Calculated properties

crystal; symmetry; system; method; minimum interatomic distance r_min for P-P pairs [Å]; shortest P–Al distance [Å]; shortest P–Ni distance [Å]; minimum interatomic distance r_min for Al-Al pairs [Å]; shortest Al–Ni distance [Å]; minimum interatomic distance r_min for Ni-Ni pairs [Å]
NiAl intermetallic; Pm3̄m, no. 221; random distribution of P on the Al sublattice, Al-site fraction 12%, overall site fraction 6.1/100; GGA-PBEsol; 3.00; 2.58; 2.20; 2.70; 2.37; 2.50